DFT results

Pa2Se4Br (Ima2, No. 46) was studied in DFT-HSE06, where its calculated minimum direct energy gap equals 1.20 eV.

Within DFT-HSE06, KSr2AtO6 (R-3, No. 148) is found to have a calculated minimum direct energy gap of 3.49 eV, a calculated band gap with SOC of 3.14 eV and a calculated SOC-corrected minimum direct gap of 3.54 eV.